DFT results

| Crystal | Space group | Case | Method | Remark | Result |
|---|---|---|---|---|---|
| Rh2Si with an amorphous structure | - | from a melt-quench simulation | DFT (PBEsol) | a learned potential made the glass | density d 9.58 g/cm3; volume change from the Pnma crystal with as many atoms (uncertain by 0.5 points or more) 4.1 % |
| polar orthorhombic (Pca21) Hf0.5Zr0.5O2 with N on 6.25% of the anion sites and compensating vacancies on 3.12% of the O sites | - | fully relaxed, single Hf16Zr16O58N4 SQS | r2SCAN+rVV10 | - | volumetric mass density 8.203 g/cm3; effective frequency of the polar lattice vibrations 277 cm-1 |
| tetragonal P42/nmc HfO2 with Sr substituting 6.25% of the cation sites and charge-compensating vacancies on 3.12% of the O sites | - | ε_xx = ε_yy = 0% referred to the polar phase's (111) plane, this phase's own lowest-energy orientation, one SQS realization, Hf30Sr2O62 | r2SCAN+rVV10 | the tetragonal cell is distorted, and is tetragonal only on average | volumetric mass density 10.060 g/cm3; effective frequency of the polar lattice vibrations 240 cm-1 |
| non-crystalline TiSi2O6 | - | - | r2SCAN+rVV10 | a learned potential made the glass | mass density (ρ_m) 2.47 g/cm3 |
| amorphous RhAl | - | melt-quenched | DFT (PBEsol) | a learned potential made the glass | density d 7.69 g/cm3; volume change from the Pm-3m crystal with as many atoms (uncertain by 0.5 points or more) 7.0 % |
| AlN (wurtzite), Zn content 8.33% and V content 4.17% of cation sites | - | fully relaxed, single Al42Zn4V2N48 SQS | r2SCAN+rVV10 | - | volumetric mass density 3.564 g/cm3; effective polar-mode frequency perpendicular to the c-axis 643 cm-1; effective polar-mode frequency along the c-axis 588 cm-1 |
| wurtzite AlN with 4.17% Dy on the cation sublattice | - | fully relaxed, single Al46Dy2N48 SQS | r2SCAN+rVV10 | - | volumetric mass density 3.641 g/cm3; effective polar-mode frequency perpendicular to the c-axis 658 cm-1; effective polar-mode frequency along the c-axis 599 cm-1 |
| solid In2(C6H12NO)2(Me)4 (C6H12NO has SMILES CC([O-])=NC(C)(C)C) | - | molecular crystal, space group P-1, hypothetical packing copied from the Al analogue | rev-vdW-DF2 | - | volumetric mass density 1.560 g/cm3; wavenumber of the lowest-lying optical phonon at the Brillouin zone center 23 cm-1 |
| polar orthorhombic (Pca21) HfO2 with La on 6.25% of the cation sites and compensating vacancies on 1.56% of the O sites | - | (001) film at -1% biaxial strain, one quasi-random Hf30La2O63 cell | r2SCAN+rVV10 | - | volumetric mass density 10.339 g/cm3; effective frequency of the polar lattice vibrations 306 cm-1 |
| silicon-doped wurtzite AlN (6.25% of the cation sites) with 2.08% compensating cation vacancies | - | (0001) film, in-plane biaxial strain +2%, a single quasi-random Al44Si3N48 configuration | r2SCAN+rVV10 | - | volumetric mass density 3.176 g/cm3; effective polar-mode frequency perpendicular to the c-axis 638 cm-1; effective polar-mode frequency along the c-axis 589 cm-1 |
| hexagonal cobalt metal | P6_3/mmc | phosphorus atoms randomly occupying cobalt lattice sites, c = 3.1/100 per lattice site, FM starting guess | DFT (PBEsol) | - | crystallographic density D_x 9.39 g/cm3; ΔV/V_0 vs. the defect-free crystal with equal site count (uncertainty ≥ 0.5 percentage points) -0.2 % |
| AlN (wurtzite), Mg content 4.17% and Zr content 4.17% of cation sites | - | fully relaxed, single Al44Mg2Zr2N48 SQS | r2SCAN+rVV10 | - | volumetric mass density 3.399 g/cm3; effective polar-mode frequency perpendicular to the c-axis 659 cm-1; effective polar-mode frequency along the c-axis 587 cm-1 |
| wurtzite Al0.75Sc0.25N with La on 2.08% of the cation sites | - | stress-free, one quasi-random Al35Sc12LaN48 cell | r2SCAN+rVV10 | - | volumetric mass density 3.483 g/cm3; effective polar-mode frequency perpendicular to the c-axis 606 cm-1; effective polar-mode frequency along the c-axis 500 cm-1 |
| (Al,Si):ZrO2, tetragonal P42/nmc, 12.5% Al plus 6.25% Si cation-site substitution with compensating vacancies on 3.12% of O sites | - | fully relaxed, single Zr26Al4Si2O62 SQS | r2SCAN+rVV10 | - | volumetric mass density 5.624 g/cm3; effective frequency of the polar lattice vibrations 260 cm-1 |
| PtSi | Pnma | randomly placed Pt vacancies, 3.0 per 100 lattice sites, or 6% of the Pt sites | DFT (PBEsol) | the perfect host distorts too | crystallographic density D_x 12.0 g/cm3; ΔV/V_0 vs. the defect-free crystal with equal site count (uncertainty ≥ 0.5 percentage points) -2.0 % |
| monoclinic (P21/c) ZrO2 with S on 6.25% of the anion sites | - | σ = 0, Zr32O60S4 supercell | r2SCAN+rVV10 | - | volumetric mass density 5.833 g/cm3; effective frequency of the polar lattice vibrations 325 cm-1 |
| monoclinic (P21/c) ZrO2 with Y on 3.12% of the cation sites and V on 3.12% of the cation sites | - | stress-free, one quasi-random Zr30YVO64 cell | r2SCAN+rVV10 | - | volumetric mass density 5.757 g/cm3; effective frequency of the polar lattice vibrations 338 cm-1 |
| polar o-ZrO2 with 6.25% of the cations replaced by Ga and 1.56% of the O sites left vacant as compensation | - | (111) film, in-plane biaxial strain -1%, a single quasi-random Zr30Ga2O63 configuration | r2SCAN+rVV10 | the polar phase is strongly distorted | volumetric mass density 6.004 g/cm3; effective frequency of the polar lattice vibrations 259 cm-1 |
| solid Ga(thf)Cl3 | - | P21/m phase, molecular solid, 2 formula units in each primitive cell | rev-vdW-DF2 | - | volumetric mass density 1.894 g/cm3; unique-axis lattice constant 10.575 Å; wavenumber of the lowest-lying optical phonon at the Brillouin zone center 20 cm-1 |
| tetragonal P42/nmc ZrO2 with La substituting 6.25% of the cation sites and charge-compensating vacancies on 1.56% of the O sites | - | ε_xx = ε_yy = +1% referred to the polar phase's (111) plane, this phase's own lowest-energy orientation, one SQS realization, Zr30La2O63 | r2SCAN+rVV10 | - | volumetric mass density 6.028 g/cm3; effective frequency of the polar lattice vibrations 209 cm-1 |
| AlN (wurtzite), Zn content 16.7% and Zr content 16.7% of cation sites | - | (0001) film, in-plane biaxial strain +1%, a single quasi-random Al32Zn8Zr8N48 configuration | r2SCAN+rVV10 | - | volumetric mass density 4.201 g/cm3; effective polar-mode frequency perpendicular to the c-axis 571 cm-1; effective polar-mode frequency along the c-axis 454 cm-1 |
| tetragonal (P42/nmc) Hf0.5Zr0.5O2 with La on 6.25% of the cation sites, Si on 3.12% of the cation sites and compensating vacancies on 1.56% of the O sites | - | stress-free, one quasi-random Zr15Hf14La2SiO63 cell | r2SCAN+rVV10 | the tetragonal cell is distorted, and is tetragonal only on average | volumetric mass density 7.960 g/cm3; effective frequency of the polar lattice vibrations 217 cm-1 |
| wurtzite GaN with B on 16.7% of the cation sites | - | (0001) film at +2% biaxial strain, one quasi-random Ga40B8N48 cell | r2SCAN+rVV10 | - | volumetric mass density 5.813 g/cm3; effective polar-mode frequency perpendicular to the c-axis 545 cm-1; effective polar-mode frequency along the c-axis 551 cm-1 |
| cubic scandium trialuminide | Pm-3m | aluminum atoms randomly occupying scandium lattice sites, c = 5.8/100 per lattice site, or 23% relative to Sc sites only | DFT (PBEsol) | - | crystallographic density D_x 2.99 g/cm3; ΔV/V_0 vs. the defect-free crystal with equal site count (uncertainty ≥ 0.5 percentage points) -0.3 % |
| polar o-Hf0.5Zr0.5O2 with 6.25% of the cations replaced by Sc and 1.56% of the O sites left vacant as compensation | - | (111) film, in-plane biaxial strain -1%, a single quasi-random Hf15Zr15Sc2O63 configuration | r2SCAN+rVV10 | - | volumetric mass density 8.056 g/cm3; effective frequency of the polar lattice vibrations 317 cm-1 |
| Y-Ta co-doped m-HfO2 (P21/c), 6.25 cat% Y and 6.25 cat% Ta | - | fully relaxed, single Hf28Y2Ta2O64 SQS | r2SCAN+rVV10 | - | volumetric mass density 9.888 g/cm3; effective frequency of the polar lattice vibrations 341 cm-1 |
| AlN (wurtzite), Ga content 12.5% and La content 12.5% of cation sites | - | fully relaxed, single Al36Ga6La6N48 SQS | r2SCAN+rVV10 | - | volumetric mass density 4.330 g/cm3; effective polar-mode frequency perpendicular to the c-axis 534 cm-1; effective polar-mode frequency along the c-axis 488 cm-1 |
| solid Ga2(dmae)2(Me)4 | - | molecular crystal, space group Pna21, hypothetical packing copied from the In analogue | rev-vdW-DF2 | - | volumetric mass density 1.432 g/cm3; shortest of the three unit-cell edge lengths 10.095 Å; length of the second-longest crystallographic axis 11.408 Å; length of the longest crystallographic axis 15.134 Å; wavenumber of the lowest-lying optical phonon at the Brillouin zone center 10 cm-1 |
| AlN (wurtzite), Ca content 16.7% and Si content 16.7% of cation sites | - | (0001) film, in-plane biaxial strain -2%, a single quasi-random Al32Ca8Si8N48 configuration | r2SCAN+rVV10 | - | volumetric mass density 3.326 g/cm3; effective polar-mode frequency perpendicular to the c-axis 622 cm-1; effective polar-mode frequency along the c-axis 532 cm-1 |
| polar orthorhombic (Pca21) ZrO2 with La on 12.5% of the cation sites and compensating vacancies on 3.12% of the O sites, with the dopants filling adjacent cation planes in turn, normal to the polar phase's a axis | - | stress-free, Zr28La4O62 cell | r2SCAN+rVV10 | a more distorted form of the stress-free polar phase is lower | volumetric mass density 6.058 g/cm3; effective frequency of the polar lattice vibrations 258 cm-1 |
| wurtzite Ga0.75Sc0.25N with B on 4.17% of the cation sites | - | stress-free, one quasi-random Ga34Sc12B2N48 cell | r2SCAN+rVV10 | - | volumetric mass density 5.322 g/cm3; effective polar-mode frequency perpendicular to the c-axis 547 cm-1; effective polar-mode frequency along the c-axis 476 cm-1 |
| wurtzite AlN with 16.7% In on the cation sublattice | - | (0001) film, in-plane biaxial strain +2%, a single quasi-random Al40In8N48 configuration | r2SCAN+rVV10 | - | volumetric mass density 4.044 g/cm3; effective polar-mode frequency perpendicular to the c-axis 599 cm-1; effective polar-mode frequency along the c-axis 558 cm-1 |